First-principles data

With PET-MAD-S 1.6 (machine-learned potential), we obtain for AgAuCuSbTe4 (space group P222) (on the lattice of AgAuCuVTe4) a minimum optical phonon frequency ω_min at the Γ point (imaginary modes negative) of -39.84 cm^-1.
Calculations on orthorhombic SnSi₄C (space group Imm2) (at 12 GPa) with DFT (PBEsol) yield a minimum optical phonon frequency ω_min at the Γ point (imaginary modes negative) of 57.88 cm^-1.
Calculations on tetragonal V₂Se (space group P4/nmm) (constrained to the Ta₂Se lattice) with rVV10 yield a minimum optical phonon frequency ω_min at the Γ point (imaginary modes negative) of -47.57 cm^-1.
Calculations on rhombohedral Ga₅PSb₄ (space group R3m) with DFT (r2SCAN) (remark: metallic, and in good metals electrons carry most of the heat; the lattice part leaves out scattering by electrons, so may be too high) yield a minimum optical phonon frequency ω_min at the Γ point (imaginary modes negative) of 36.52 cm^-1, an orientation-averaged phonon thermal conductivity at room temperature of 17.94 W/mK, an in-plane (⊥ c) lattice thermal conductivity at room temperature of 19.62 W/mK, a phonon thermal conductivity along the c-axis at room temperature of 14.56 W/mK and an average lattice thermal conductivity of the isotopically pure crystal at room temperature of 18.30 W/mK.
With DFT-LDA, we obtain for tetragonal potassium metagallate (space group I4̄2d) a minimum optical phonon frequency ω_min at the Γ point (imaginary modes negative) of 118.8 cm^-1.
With MACE-MPA-0 (machine-learned potential), we obtain for orthorhombic ZnCd₂MgO₄ (space group Imma) a minimum optical phonon frequency ω_min at the Γ point (imaginary modes negative) of 93.23 cm^-1.
With hybrid DFT (HSE06), we obtain for monoclinic Al₂Ag₂Mg (space group C2/m) a minimum optical phonon frequency ω_min at the Γ point (imaginary modes negative) of 67.04 cm^-1.
Calculations on monoclinic La₄AsPBr₄ (space group C2/m) with rVV10 yield a minimum optical phonon frequency ω_min at the Γ point (imaginary modes negative) of 63.76 cm^-1.
With DFT (PBEsol), we obtain for trigonal Zn₂NaKP₂ (space group P3̄m1) a minimum optical phonon frequency ω_min at the Γ point (imaginary modes negative) of 62.70 cm^-1.
With DFT (r2SCAN), we obtain for tetragonal AuRh₅ (space group P4/mmm) (constrained to the Pt₅Au lattice) a minimum optical phonon frequency ω_min at the Γ point (imaginary modes negative) of 55.71 cm^-1.
Calculations on orthorhombic Sn₂Ba₃O₇ (space group Cmmm) with DFT (PBEsol) yield a minimum optical phonon frequency ω_min at the Γ point (imaginary modes negative) of 22.35 cm^-1, an orientationally averaged electronic relative permittivity εr,∞ of 4.560 and a direction-averaged n(0) of 2.135.
With MACE-MPA-0 (machine-learned potential), we obtain for orthorhombic Ti₃WC₄ (space group Pmm2) a minimum optical phonon frequency ω_min at the Γ point (imaginary modes negative) of 107.4 cm^-1.
With HSE12s, we obtain for tetragonal AgPt₂Mo (space group P4/mmm) a minimum optical phonon frequency ω_min at the Γ point (imaginary modes negative) of 89.21 cm^-1.
Calculations on CdI2-type silicon disulfide (uniaxial strain ε = +0.5% along [112̄0]) with rVV10 yield a minimum optical phonon frequency ω_min at the Γ point (imaginary modes negative) of 220.7 cm^-1.
With HSE12s, we obtain for Ti2NbV2Fe (space group C2/m) (-4.5% biaxial strain in the (100) plane) a minimum optical phonon frequency ω_min at the Γ point (imaginary modes negative) of 120.1 cm^-1.
With BEEF-vdW, we obtain for ZrTe2 (space group R-3m) (+1% biaxial strain in the (0001) plane) a minimum optical phonon frequency ω_min at the Γ point (imaginary modes negative) of 91.94 cm^-1.
Calculations on trigonal Co₉TiTa₂ (space group P3̄m1) ((0001) in-plane biaxial strain of +3%, no out-of-plane cell relaxation) with PET-MAD-S 1.6 (machine-learned potential) yield a minimum optical phonon frequency ω_min at the Γ point (imaginary modes negative) of 100.4 cm^-1.
Calculations on tetragonal lanthanum sulfide bromide (space group P4/nmm) with rVV10 yield a minimum optical phonon frequency ω_min at the Γ point (imaginary modes negative) of 58.42 cm^-1.
Calculations on BaCaCuGe (space group R3m) with PET-OMat-S (machine-learned potential) yield a minimum optical phonon frequency ω_min at the Γ point (imaginary modes negative) of 60.75 cm^-1.
With PET-OMAD-S (machine-learned potential), we obtain for tetragonal AgTi₂ZrN (space group P4/mmm) (uniaxial strain ε = -1% along [110]) a minimum optical phonon frequency ω_min at the Γ point (imaginary modes negative) of 122.5 cm^-1.
Calculations on CdZnPb2As4 (space group I-4) with PET-OMat-S (machine-learned potential) yield a minimum optical phonon frequency ω_min at the Γ point (imaginary modes negative) of 41.76 cm^-1.
With DFT (PBEsol), we obtain for Mg3TiIr4 (space group P4/mmm) a minimum optical phonon frequency ω_min at the Γ point (imaginary modes negative) of 86.74 cm^-1, a phonon-limited in-plane resistivity ρab at room temperature of 5.549 μΩ-cm, a phonon-limited resistivity along the c axis at room temperature of 4.850 μΩ-cm, a total EPC strength λ of 0.173 and an electronic MFP λe (T = 300 K) of 22.50 nm.
With DFT (PBEsol), we obtain for ZrV4W (space group F-43m) a minimum optical phonon frequency ω_min at the Γ point (imaginary modes negative) of 148.5 cm^-1, a total EPC strength λ of 1.172 and an electronic MFP λe (T = 300 K) of 1.737 nm.
With DFT (r2SCAN), we obtain for Sc2RuPt (space group P4/mmm) (+2% biaxial strain in the (100) plane) a minimum optical phonon frequency ω_min at the Γ point (imaginary modes negative) of 118.8 cm^-1.